{"formula": "SrO", "sg": "Pm-3m", "case": "at 15 GPa", "experiment": "SrO (Fm-3m) at ambient pressure: electron mass 0.77 m_e (polaron, Hall mobility)", "xc": "hybrid DFT (HSE06)", "electron effective mass [m_e]": 0.46}
{"formula": "CsRbAgAs", "sg": "P21/m", "xc": "rSCAN", "remark": "doubtful", "electron effective mass [m_e]": 0.32}
{"formula": "C6H5NSe3", "sg": "P21/m", "case": "at 1 GPa", "xc": "rVV10", "electron effective mass [m_e]": 1.12}
{"formula": "SiSe2", "sg": "P-3m1, no. 164", "xc": "r2SCAN+rVV10", "electron effective mass [m_e]": 0.32}
{"formula": "9R-ZnS", "sg": "R3m, no. 160", "experiment": "ZnS (phase not stated): electron mass 0.28 m_e (300 K)", "xc": "TASK", "electron effective mass [m_e]": 0.24}
{"formula": "MgCdHg2Te4", "sg": "P3m1, no. 156", "xc": "DFT (r2SCAN)", "remark": "doubtful: the gap is so narrow that the bands may be inverted", "electron effective mass [m_e]": 0.04}
{"formula": "LiAgC2", "sg": "P-6m2, no. 187", "xc": "DFT (r2SCAN)", "electron effective mass [m_e]": 0.33}
{"formula": "MgPb3TeS2Se", "sg": "P1, no. 1", "case": "at a pressure of 1 GPa", "xc": "DFT (r2SCAN)", "electron effective mass [m_e]": 0.27}